DFT results

MnCoNi [P3m1], -1.5% biaxial strain in the (0001) plane by r2SCAN meta-GGA (remark: doubtful) -> net magnetization 1.56 μB/atom
VPtTe4 [P2/m, no. 10], +2% equibiaxial strain in (001), other strain components zero by PBE+D3(BJ) -> net magnetization 0.27 μB/atom
Cs2MnSe2 [Ibam, no. 72] by r²SCANh -> net magnetization 1.00 μB/atom
Fe2Co3Cu3 [P4mm, no. 99], +3.6% equibiaxial strain in (001), other strain components zero by DFT (PBE) -> net magnetization 1.30 μB/atom
CrMnB8 [P2/m, no. 10] by WC -> net magnetization 0.06 μB/atom
CdMnTe2 [Pmmm, no. 47] by TPSS -> net magnetization 0.00 μB/atom
Fe2PtNi [I4/mmm, no. 139], at the lattice parameters of Fe2CoNi by DFT (PBE) -> net magnetization 1.57 μB/atom
MnZnCl2Br2 [C2/m, no. 12] by rVV10 -> net magnetization 0.83 μB/atom
CoNiCu2 [P4mm, no. 99], -3.6% equibiaxial strain in (001), other strain components zero by DFT-LDA -> net magnetization 0.42 μB/atom
V2HfMoO8 [Cmmm, no. 65] by HSE06 hybrid DFT -> net magnetization 0.33 μB/atom
Eu3Ni6Ga2 [Im-3m, no. 229] by PBE+U -> net magnetization 1.96 μB/atom
Hf2TiVO8 [P2/m, no. 10], +4.5% [001]/[010] shear strain by DFT (PBE) -> net magnetization 0.08 μB/atom